crystal; space group; case; method; result
Sr2Cu; Pnma; -; SOGGA; electronic density of states near the Fermi level (within about 0.4 eV) 0.831 states/eV per atom
Ba2Pd3AuSn4; P-4m2; Pd_i (q = 0) center, calculated in a cell of 30 atoms; optB88-vdW; electronic density of states near the Fermi level (within about 0.4 eV) 0.508 states/eV per atom
Rh2NiAl; P4/mmm; -; r2SCAN+rVV10; electronic density of states near the Fermi level (within about 0.4 eV) 0.883 states/eV per atom
Cu3O; P-31m; -; HSEsol; electronic density of states near the Fermi level (within about 0.4 eV) 0.086 states/eV per atom
CeMo2CSi2; P4/mmm; As substituting for Si, 1 in 8; DFT-HSE06; electronic density of states near the Fermi level (within about 0.4 eV) 0.601 states/eV per atom
Ge6Si5C3; Cm; N_C center (next to 4 Ge), substitution level 1/6; HISS; electronic density of states near the Fermi level (within about 0.4 eV) 0.079 states/eV per atom
Pd3In; Pm-3m; Sr_In center, substitution level 1/8; DFT-r2SCAN; electronic density of states near the Fermi level (within about 0.4 eV) 0.688 states/eV per atom
Ca4Ag2AuBi; R-3m; -; DFT-PBEsol; "electronic density of states near the Fermi level (within about 0.4 eV) 0.523 states/eV per atom; Hill shear modulus 19.70 GPa; E_VRH 51.54 GPa; elastic modulus C11 77.55 GPa; elastic modulus C12 34.00 GPa; elastic modulus C13 28.99 GPa"